formula & space group & case & theory & remark & result \\
\hline
Si$_{30}$C$_{10}$O$_{55}$H$_{30}$ model of organosilicate glass (SiCOH) with a methyl-to-silicon ratio of 1:3 & - & reaction Si-O + HBr → Si-Br + H-O of one molecule with one Si-O bond, at one Si–O–Si linkage of 122°, 1.65 Å breaking bond selected for a low-energy saddle point, target Si bonded to 3 O and 1 C, leaving O to 2 Si & r2SCAN+rVV10 & the glass is a bond-switching model; rough, as the saddle's unstable mode wasn't resolved & ΔE$_{ZPE}$ at the TS (vs. free gas + empty glass) 0.11 eV \\
N dangling bond + F, backed by two Si, near the interface of Si$_3$N$_4$ on polar Al$_{0.25}$Ga$_{0.75}$N faces & - & 3.3 Å into a-Si$_3$N$_4$ from interface 1, where Si$_3$N$_4$ meets the metal-polar (0001) face of Al$_{0.25}$Ga$_{0.75}$N & r²SCAN & one site in one model; the defect moves or rebonds away from this site; the site was built around H, so may be tight; a lower structure may be missing; the passivant doesn't stay bonded at the defect; not checked against measurements & dissociation energy for release of a free F atom, defect charge q = -1 in both initial and final states 2.30 eV; binding energy with respect to free atomic fluorine for a mid-gap Fermi level in Al$_{0.25}$Ga$_{0.75}$N (positive means favourable) 2.30 eV; E$_b$ vs. free F atom (E$_F$ = E$_c$ of Al$_{0.25}$Ga$_{0.75}$N, > 0 if bound) 3.75 eV \\
α-quartz SiO$_2$ & No. 154 & complex of a H interstitial defect and substitutional Al on the Si site (H$_{i}$–Al$_{Si}$), total spin moment of 1 μB in the -1 charge state and 0 μB in the -2 charge state & HISS & one charge is never the lowest (negative U); the pair isn't bound at some charges; one vibration describes it poorly; such barriers missed their lab check, and real ones can be far lower & ΔE$_b$ for electron capture, q = -1 (classical, from potential energy curves along the configuration coordinate) 0.07 eV; nonradiative electron capture barrier in the Marcus approximation, charge state -1 before capture 0.02 eV; Marcus barrier for hole capture in charge state -2 1.39 eV \\
isolated Ga adatom on clean anatase TiO$_2$(101) & - & - & HSE06//r2SCAN+rVV10 & the same calculation in r2SCAN+rVV10 missed its lab check on barriers; the program warned about an electronic state & surface migration energy by the hopping mechanism, easiest direction 0.260 eV \\
otherwise Cl-covered Ge(001)-2×1 & - & reaction Br* + H* → HBr(g) (recombinative desorption) at the two atoms of one dimer (Ge-Br and Ge-H), 2.56 nm² cell & HSE06-D3(BJ)//r2SCAN+rVV10 with a ωB97M-V cluster correction & r2SCAN+rVV10 missed its lab check on barriers & activation energy 1.74 eV; E$_a$,rev (from adsorbed products) 0.21 eV; overall reaction barrier, maximum energy rise from any state to a subsequent state, including product desorption 2.19 eV \\
amorphous Si$_3$N$_4$ with NH$_2$ and NH surface densities of 4.3 and 4.3 nm⁻² & - & etch step (*N)2(*NH)SiF + HF(g) + HF(g) → (*N)2SiF2 + *NH2 + HF(g) (HF breaking the Si-N back bond (to *NH), with a second HF as the proton's relay), central Si with r(Si–F) = 1.61 Å and r(Si–N) = 1.70, 1.78, 1.82 Å before reaction, scissile bond 1.70 Å, A$_{cell}$ = 1.16 nm² & r2SCAN+rVV10 & this method missed its lab check on barriers; a higher saddle may lie on the way; its edge-sharing tetrahedra may be unusually reactive; one patch of a glass that a learned potential made; one site of one small amorphous model; the path runs on past a lower adduct; the saddle covers only a later part of the step; the surface is metastable, as it has a lower form & barrier height relative to the separated reactants 0.54 eV \\
BeTe & No. 216 & mode I cleavage on (100), split across an interplanar gap of 1.42 Å, exposing beryllium on one face and tellurium on the opposite face & r²SCAN & not checked against measurements; may depend on the slab's thickness & rigid decohesion energy (sum over both surfaces, no relaxation) 3.65 J/m^2; rigid decohesion energy per bond crossing the cleavage plane 1.82 eV \\
isolated Co adatom on Cu(110) under 3% biaxial compressive strain & - & - & r2SCAN+rVV10 & not checked against measurements & surface migration energy by the hopping mechanism, easiest direction 0.223 eV; adatom migration barrier for hopping in the second most favorable direction 1.350 eV; energy barrier for the exchange mechanism with a surface atom 0.240 eV \\
gaseous SnH3 & - & name: tin trihydride & binary-encounter-Bethe (BEB) theory on G0W0 levels//ωB97X-D3(BJ) & this method missed its lab check & maximum total EI cross section 5.97 Å² \\
4H-SiC & P63mc & Ga on Si's site next to a vacancy of C, 4H polytype, charge 0, spin 1/2, on the hexagonal site of Si and the quasi-cubic site of C, about Cs symmetry, nucleus: Si with 3 C at 1.87 to 1.91 Å, 3.19 Å from the atom with the most spin, mean of 2 alike & HSE & - & local spin population from Voronoi analysis 0.104 electrons; site-projected net spin of s character (PAW sphere) 0.010 electrons; p-projected spin magnetization within the atom's PAW sphere 0.024 electrons; d-orbital spin population in the atom's PAW sphere 0.009 electrons \\
a-InGaZnO (In:Ga:Zn = 3:2:1) & - & H atom (of a hydroxyl; nearest O at 0.968 and 2.44 Å; its O has Ga at 1.92 Å (which has 5 O), In at 2.21 Å (6 O)) at interstitial H (charge -1; as a hydroxyl; nearest metals Ga at 2.4 Å, In at 2.8 Å, Zn at 2.9 Å, Zn at 3.0 Å and Ga at 3.6 Å) & HSE06 on r2SCAN geometries & such values missed their lab check, which had only other elements; a learned potential made the glass; it may ionize in a larger cell; metals trap two of the electrons, and in HSE06 such forms are almost never as stable as charge +1; includes a lasting rearrangement of the glass & electric quadrupole coupling constant C_Q of the ²H nucleus 0.293 MHz; asymmetry parameter η of the electric field gradient tensor 0.06 \\
m-HfO$_2$ & - & complex of substitutional W on the Hf site and substitutional Ca on the Hf site (W$_{Hf}$–Ca$_{Hf}$), charge +1, spin 1/2, about C1 symmetry, nucleus: O with 3 Hf at 2.04 to 2.16 Å, 2.61 Å from the atom with the most spin & r2SCAN on HSE06 geometries & this charge is never the stable one; in a test radical the isotropic part was over 25% off the all-electron value & isotropic ¹⁷O hyperfine constant A$_{iso}$ -21.5 MHz; anisotropic ¹⁷O hyperfine coupling constant b (A∥ = a + 2b) -20.1 MHz \\
fluorinated m-ZrO$_2$($\bar{1}$11) with 18.0 F/nm² & - & reaction Zr* + 4 F* + SiCl4(g) → Zr vacancy + ZrF3Cl(g) + SiFCl3(g) at a top Zr atom (originally bonded to 6 F; already out on the surface, 6.4 Å from its lattice site), restructured surface, 1.33 nm² supercell & rev-vdW-DF2//r2SCAN+rVV10 & r2SCAN+rVV10 missed its lab check on which materials etch; the surface has many rebuilt forms, and lower ones may exist; the surface is metastable, as it has a lower form & energy of the overall reaction per atom removed 1.76 eV \\
one H sitting in an O vacancy of amorphous Sn-Zn oxide having Sn:Zn = 2:1 & - & - & HSE06 (relaxed in HSE06) & a learned potential made the glass; not checked against measurements; the RPA puts such levels lower in energy; some of its traps are shallow in r2SCAN, and may ionise in a larger cell; at some sites another trap is over 1 eV lower & standard deviation of the (+1/-1) charge transition level over sites 0.31 eV; site-to-site standard deviation of the +1/-1 thermodynamic transition level, allowing any energy-lowering hop in each charge state 0.36 eV \\
aqueous cleavage of the Ga-O bond of Ga(OH)2(H2O)-OSn(OH)3 (a cluster model of an oxide of In, Ga, Zn or Sn, such as IGZO or ITO) by acid hydrolysis with H3O⁺ & - & 3 more waters included explicitly, 1 mol dm⁻³ etchant, proceeds by hydrolysis & ωB97M-V/C-PCM//B3LYP-D4 & this method missed its lab check; a structure keeps a stray imaginary mode; includes the metal's uptake of water; the metal may hold too few waters; forms with a further bridge, which can be much lower, were left out & ΔG$_{RC}$ relative to isolated reactants (T = 25 °C) -87.0 kJ/mol \\
single interstitial Ir atom in a-La$_2$Si$_2$O$_7$ & - & total cell charge +2, mean over cells of the lowest-energy site & r²SCAN & this method missed its lab check; a learned potential made the glass & d$_{min}$(Ir–X), X = any neighbouring atom 1.94 Å \\